We ran LDA (VWN) on Mg4ZrZn5 (space group P4/mmm) (remark: doubtful) and found that its electronic DOS in a window of about ±0.2 eV centered on the Fermi energy is 0.339 states/eV per atom. When Na2LiRhH6 (space group Fm-3m) is calculated with GGA-PBEsol, the K0 is 42 GPa. When Cu replacing Fe (Cu_Fe) (next to 4 Fe and 4 Ge) in Fe2CoGe (space group F-43m) (Cu doping level: 25%) is calculated with TM (remark: doubtful: the cell isn't fully relaxed), the electronic DOS in a window of about ±0.4 eV centered on the Fermi energy is 0.543 states/eV per atom, the spin polarisation in the vicinity of the Fermi level is -22.65 %, the net spin magnetic moment per cell is 9.497 μB and the maximum local spin moment is 2.697 μB. We ran r2SCAN meta-GGA on Rh2ZnSn4 (space group R-3m) and found that its atomic volume is 20.8 Å^3/atom. We ran PBEsol+SOC on the (100) surface of ErFe2B2 (space group I4/mmm) (3.6 Å film) and found that its surface formation energy is 2.39 J/m². We ran SevenNet-l3i5 (machine-learned potential) on BaNiZnAs2 (space group I-4m2) (remark: without LO-TO splitting) and found that its highest-frequency Γ mode without LO–TO splitting is 188 cm-1. We ran GGA-PBEsol on MnFe5Pd2 (space group Pmmm) and found that its unit cell dimension a is 4.028 angstrom, its cell length b is 4.068 angstrom and its c-axis lattice parameter is 6.136 angstrom. When Mg3CdPdPtCu6 (space group R3m) is calculated with r2SCAN meta-GGA, the ρ is 8.113 g/cm³, the mean nearest-neighbour (NN) spacing is 2.601 angstrom, the unit cell dimension a is 4.879 angstrom, the c-axis lattice parameter is 25.86 angstrom, the average distance d_avg from Mg to the 16 nearest atoms is 2.972 angstrom and the average distance d_avg from Cd to the 16 nearest atoms is 2.975 angstrom. We ran r2SCAN+rVV10 on Bi replacing Se (Bi_Se) (site 3 of 3) in W3MoSe3Te5 (space group Cm) (1 of 6 replaced) (remark: doubtful: the moment doesn't fit the electron count, so bands are partly filled on this k-mesh) and found that its net spin magnetic moment per cell is 0.724 μB and its maximum local spin moment is 0.200 μB. We ran HSE06 hybrid DFT on neutral antisite C on the S sublattice (C_S) in Y2CS (space group R-3m) (28-site supercell, all Δμ = 0 relative to the elemental phases) (remark: doubtful: it includes the strain energy of another functional's geometry) and found that its formation enthalpy is 7.34 eV. We ran HSE06 hybrid DFT on the (110) Cr3C2 surface (space group Cmcm) (8.0-Å-thick slab) (remark: doubtful: it includes the strain energy of another functional's geometry) and found that its surface formation energy is 3.05 J/m². When neutral antisite Cu on the Al sublattice (Cu_Al) in Cu7Al (space group Fm-3m) (Cu-rich limit, 32-atom supercell) is calculated with GGA-PBEsol, the formation enthalpy is 0.06 eV.